TaRhP [Pnma]
functional: r2SCAN
net spin moment: 0.00 Bohr magnetons per atom

V5Al2H3 [R-3m]
functional: r2SCAN
net spin moment: 0.00 Bohr magnetons per atom

ErMgGa3 [Cmcm]
functional: r2SCAN
remark: 4f moments left out
net spin moment: 0.00 Bohr magnetons per atom

Sr2PtN [Cmcm]
functional: rev-vdW-DF2
remark: the magnetic order is undecided
net spin moment: 0.00 Bohr magnetons per atom

PbMgSe2 [Pmn2_1]
functional: rev-vdW-DF2
net spin moment: 0.00 Bohr magnetons per atom

Mg2IrB2 [Immm]
functional: r2SCAN
remark: the magnetic order is undecided
net spin moment: 0.07 Bohr magnetons per atom

Y2MgTlPb2 [Immm]
functional: r2SCAN
net spin moment: 0.00 Bohr magnetons per atom

cesium hexachloropalladate(IV) [Fm-3m]
functional: r2SCAN+rVV10
net spin moment: 0.00 Bohr magnetons per atom

BaInSn3 [I4mm]
functional: r2SCAN
net spin moment: 0.00 Bohr magnetons per atom

Ca6N [P-3m1]
functional: BEEF-vdW
net spin moment: 0.00 Bohr magnetons per atom

Ta2MoH2 [C2]
functional: r2SCAN
net spin moment: 0.00 Bohr magnetons per atom

LuScAl2O6 [Pmc21]
functional: r2SCAN
net spin moment: 0.00 Bohr magnetons per atom